## quartz (O2Si) in P3221, #154, Cu_{i}-B_{Si} pair, charge -1, spin 1/2, about C2 symmetry, nucleus: O with 2 Si at 1.59 to 1.65 Å, 3.57 Å from the atom with the most spin, mean of 2 alike
HSE results
remark: this charge is never the stable one
p contribution to the site's PAW-sphere spin magnetisation: 0.007 electrons